{"compound": "Zr3CN2", "space_group": "P-3m1", "method": "TPSS", "density of states within about 0.4 eV of the Fermi level [states/eV per atom]": 0.294}
{"compound": "Ga2B4N3P3", "space_group": "P3m1", "system": "on the lattice of Al2B4N3P3", "method": "r²SCAN+rVV10", "remark": "doubtful: a control may not isolate what it is meant to, or may not be quite as described", "density of states within about 0.4 eV of the Fermi level [states/eV per atom]": 0.186}